yttrium ruthenium gallium germanide Y3RuGa3Ge2 [P-62m], (10-10) surface, 6.0 Å thick film by MS-PBEl => WF 3.18 eV
potassium cobalt chloride KCoCl3 [P63/mmc], (10-10) surface, 5.9 Å thick film by HSE06 => magnetic moment per atom 0.60 Bohr magnetons per atom
lanthanum copper oxide La4Cu2O [I4/mmm] by BLYP => N(E) within ~0.2 eV of E_F 0.812 states/eV per atom
ordered Hg0.5Zn0.5Se0.5Te0.5 [P3m1], neutral Te_i, calculated in a cell of 32 atoms by MN12-SX => theoretical HOMO-LUMO gap 0.098 eV